crystal  system  theory  remark  stable charge with the Fermi level at the VBM of amorphous In2O3 [e]  stable charge with the Fermi level at the CBM of amorphous In2O3 [e]
an O vacancy with added 2 H near the interface of amorphous HfO2 on amorphous In2O3  0.0 Å into the amorphous HfO2 from interface 1  TASK  one site in one model; shallow levels aren't counted; the passivant doesn't stay bonded at the defect; a nearby site is lower; a lower state of another sort isn't counted; its depth differs with its charge  4  2